Simulation summary

With r²SCAN, we obtain for a Ga atom (bonded to 4 O; 3.06 Å from the defect) at an O vacancy holding two H (charge +2; as one H on metal and a hydroxyl; the missing O was bonded to 2 Ga and 1 Zn; nearest metals Ga at 1.8 Å, Ga at 2.1 Å, Zn at 2.5 Å, Ga at 2.9 Å and Ga at 3.1 Å) in a-Ga-Zn-O (cation ratio Ga:Zn = 5:1) (remark: not checked against measurements; a learned potential made the glass; without the cell's charged background, about 0.2 eV higher per unit of positive charge; with the core hole its sign may differ) an initial-state Ga 1s binding-energy shift (relative to its element's mean in the defect-free film) of 0.06 eV and an initial-state Ga 1s binding-energy shift (relative to the same atom without the defect) of 0.07 eV.
With r²SCAN, we obtain for a Ga atom (bonded to 4 O; to 5 O without the defect; 3.70 Å from the defect) at interstitial H (charge +1; as a hydroxyl; nearest metals Ga at 2.4 Å, Ga at 2.5 Å, Zn at 2.5 Å, Ga at 2.6 Å and Ga at 3.4 Å) in a-Ga-Zn-O (cation ratio Ga:Zn = 2:1) (remark: not checked against measurements; a learned potential made the glass; includes a lasting rearrangement of the glass; without the cell's charged background, about 0.2 eV higher per unit of positive charge; with the core hole its sign may differ) an initial-state Ga 1s binding-energy shift (relative to its element's mean in the defect-free film) of 0.12 eV and an initial-state Ga 1s binding-energy shift (relative to the same atom without the defect) of 0.15 eV.
Calculations on a Ga atom (with a share of the trapped electrons; neighbours O at 1.85, 1.91 and 2.02 Å; nearest metal In at 2.67 Å; 1.52 Å from the defect) at an O vacancy (charge 0; the missing O was bonded to 1 In, 1 Ga and 1 Zn; nearest metals Ga at 1.5 Å, In at 1.6 Å, Zn at 2.2 Å, Ga at 3.3 Å and Ga at 3.6 Å) in In-Ga-Zn oxide (amorphous, 1:4:1 metal atomic ratio) with r²SCAN (remark: not checked against measurements; a learned potential made the glass; with the core hole its sign may differ) yield an initial-state Ga 1s binding-energy shift (relative to its element's mean in the defect-free film) of 0.57 eV and an initial-state Ga 1s binding-energy shift (relative to the same atom without the defect) of 0.52 eV.
With r²SCAN, we obtain for a Ga atom (bonded to 4 O; 2.33 Å from the defect) at interstitial H (charge -1; as a hydroxyl; nearest metals Ga at 2.2 Å, Ga at 2.3 Å, Ga at 2.3 Å, Ga at 2.6 Å and Ga at 2.7 Å) in amorphous In-Ga oxide (In:Ga = 1:5) (remark: not checked against measurements; a learned potential made the glass; metals trap two of the electrons, and in HSE06 such forms are almost never as stable as charge +1; includes a lasting rearrangement of the glass; without the cell's charged background, about 0.2 eV higher per unit of positive charge; with the core hole its sign may differ) an initial-state Ga 1s binding-energy shift (relative to its element's mean in the defect-free film) of -0.37 eV and an initial-state Ga 1s binding-energy shift (relative to the same atom without the defect) of 0.09 eV.